PBEsol run on Al self-diffusion along the Σ11 (113)[1-10] symmetric tilt grain boundary in fcc Al (remark: the same calculation in r2SCAN missed its lab check) finished: Em of the Al vacancy along [1-10] = 0.18 eV, Em of the Al vacancy along [33-2] = 0.55 eV, activation energy for Al self-interstitial migration along [33-2] = 0.44 eV
RPBE run on Al self-diffusion along the coincidence interface of Al(111) with Ti-terminated TiN(111), lattices matched 13:12 by surface cells, in-plane rotation 16.1°, TiN lattice strained to fit by -1.7% and -1.7% (remark: the same calculation in r2SCAN missed its lab check; an idealized interface) finished: Em of the Al vacancy along [-101] = 0.45 eV, Em of the Al vacancy along [1-21] = 0.45 eV, activation energy for Al self-interstitial migration along [-101] = 0.19 eV, activation energy for Al self-interstitial migration along [1-21] = 0.19 eV